DFT results

According to r²SCAN+rVV10, Hf(NEtMe)4 adsorbed on bare TiN(100) (coverage 0.56 × 10¹⁴ cm⁻², molecular state) has a substrate deformation energy E<sub>def</sub>,sub of 0.63 eV, a distortion energy of the adsorbate, E<sub>dist</sub>,ads of 2.18 eV, an adsorbate-surface interaction energy E<sub>int</sub> at the adsorbed geometry of -5.61 eV and a nonlocal dispersion component of E<sub>ads</sub> of -1.46 eV. According to a collision-limit estimate on r²SCAN-D4//PBE0-D3(BJ) with Lindemann falloff, the gas-phase reaction Ir(MeCp)(cod) → Ir(cod) + MeCp (cod: 1,5-cyclooctadiene) (remark: not checked against measurements) has a log10(k<sub>max</sub> / s⁻¹) at 300 °C in 100 Pa N<sub>2</sub>, with k<sub>max</sub> an upper bound on the rate constant of -19.3. At the harmonic transition-state theory on RPBE//rev-vdW-DF2 level, dissociation of adsorbed SiCl<sub>3</sub>CH<sub>3</sub> into adsorbed SiCl<sub>2</sub>CH<sub>3</sub> and an adsorbed Cl atom on Si-terminated PtSi(011) (axes b < a < c) shows a log10 of the reverse rate constant in s⁻¹ at 300 °C, per site at unit coverages of -5.6 and a log10 of the reactive sticking probability at 300 °C of -13.6. According to DFT (r2SCAN), the Ge-vacancy pair (Ge<sub>Si</sub>–Va<sub>Si</sub>) in fluorite-type CoSi<sub>2</sub> (in the lowest-energy configuration along its migration path) (remark: a rival form or path lies close; not checked against measurements) has a lowest eigenvalue of the elastic dipole tensor (positive for lattice expansion) of -3.0 eV, a median of the three elastic dipole tensor eigenvalues (positive when the crystal tends to expand) of -2.9 eV and a largest principal value of the elastic dipole tensor (positive for lattice expansion) of -0.9 eV.